Computed values

Task: estimate the HSE06 result for the (11-20) surface of CaY3 (P-6m2) (7.2 Å film) (remark: doubtful: it includes the strain energy of another functional's geometry).
Answer: surface energy 0.86 J/m²

Q: What does optB88-vdW give for the (10-10) surface of CaCuSn (P-62m) (6.4 Å film) (remark: doubtful: it includes the strain energy of another functional's geometry)?
A: The surface energy is 1.14 J/m².

Q: What does r²SCAN give for the (311) surface of CrRh3 (Pm-3m) (5.6 Å film) (remark: doubtful: it includes the strain energy of another functional's geometry)?
A: The surface energy is 2.61 J/m².

Q: What does HISS give for the (10-10) surface of Sr2Au3Ga6 (P-62m) (6.8 Å film) (remark: doubtful: it includes the strain energy of another functional's geometry)?
A: The surface energy is 0.89 J/m².